{"compound": "cubic Dy1 Li2 Pb1", "space_group": "Fm-3m", "system": "in the DyPd2Pb lattice", "method": "HISS", "theoretical electronic band gap [eV]": 0.00}
{"compound": "monoclinic As2 Bi1 Pt2 Sb1", "space_group": "P2_1", "method": "GGA-PBEsol", "N(E) within ~0.4 eV of E_F [states/eV per atom]": 0.194}